{"compound": "BiSb7Te12", "space_group": "#12", "system": "substitutional zinc impurity at the antimony site (Zn_Sb)", "method": "a hydrogen-like model (on r2SCAN+rVV10's band mass)", "remark": "a hydrogen-like estimate", "energy separation between the deepest defect level and the nearest band edge [eV]": 0.00, "Zn acceptor binding energy measured from the VBM [eV]": 0.00}
{"compound": "Mn3FeGe2", "space_group": "#38", "system": "(211)-oriented surface, NM calculation", "method": "r2SCAN+rVV10", "surface energy σ [J m-2]": 1.93}